Computed values

Formula, Space group, Functional, Formation energy [eV/atom]
sodium hexafluoroplumbate(IV) (Na2PbF6), "P-31m, No. 162", DFT (r2SCAN), -2.57
Ge3Li2N4O, "P21, No. 4", r2SCAN+rVV10, -0.84
Ge3Rh4Te5, "R3, No. 146", DFT (r2SCAN), -0.39
AuNb6Pd, "Pm-3, No. 200", DFT (LDA), -0.16
Be2Os, "Fd-3m, No. 227", DFT (r2SCAN), -0.29
BeMgS4, "P21/c, No. 14", DFT (r2SCAN), -0.78
CaO6W2, "R32, No. 155", DFT (r2SCAN), -2.54
Ba7CaTi8O24, R3m, r2SCAN+rVV10, -3.48
AsBrO, "C2, No. 5", r2SCAN+rVV10, -0.93
RbSeTe, "Cm, No. 8", r2SCAN+rVV10, -0.75
Cs4K2(O2)3, Immm, DFT (r2SCAN), -1.13
KLaSe4Si, "P21, No. 4", r2SCAN+rVV10, -1.50
CsNbB2O6, Pmn21, r2SCAN+rVV10, -2.75
C4O5Ti, "P1, No. 1", r2SCAN+rVV10, -1.30
H8MgTa3, "Pm-3m, No. 221", DFT (r2SCAN), -0.08
RhTa, "P4/mmm, No. 123", DFT-PBEsol, -0.48